Simulation summary

formula & case & functional & Bader charge of the reacting Co atom at the transition state [e] & Bader charge of the reacting Mo atom at the transition state [e] & Bader charge of the reacting Cl atom at the transition state [e] \\
\hline
bare Co(0001) slab & reaction MoCl5 → MoCl4* + Cl* at a full inhibitor layer of (dimethylamino)trimethylsilane (bound by SiMe3(NMe2) → SiC5H14N* + ½ H2; 2.0 per nm²), less one molecule per cell,, 1.47 nm² surface unit cell & r²SCAN+rVV10 & 0.13 & 1.35 & -0.60 \\